Calculated properties

We ran r²SCAN on an In atom (bonded to 5 O at 2.04 to 2.32 Å) in InGaZnO4 (amorphous, low density, 4.75 g/cm³) (quenched structure 4, no defects) (remark: such values missed their lab check, which had only other elements; a learned potential made the glass; the sign means little, as η is near 1) and found that its ¹¹⁵In quadrupole coupling C_Q (eQV_zz/h) is -310 MHz and its asymmetry parameter of the nuclear quadrupole interaction is 0.95.